Zr3Si3N8 in R3, Ge(Si), on 1 of 6 sublattice sites
functional: HSE06@PBE
computed max. energy gap near EF: 3.061 eV
computed E_gap (HOMO-LUMO): 3.061 eV